Computed values

A substitutional potassium impurity at the aluminum site in ordered In0.25Al0.75P in P-43m, #215 (an ordered alloy) was studied in r2SCAN (remark: this charge state isn't settled), where its nearest-neighbour K–P distance, charge state -2 equals 2.83 Å and its K dopant offset from the lattice site at q = -2 equals 0.53 Å.